DFT results

We ran r²SCAN-D4//ωB97X-D3(BJ) on the gas-phase dissociative ionization e⁻ + SnCl4(py) → SnCl4 + pyridine⁺ + 2 e⁻ (py: pyridine) (remark: not checked against measurements) and found that its thermochemical threshold energy at 0 K is 9.52 eV.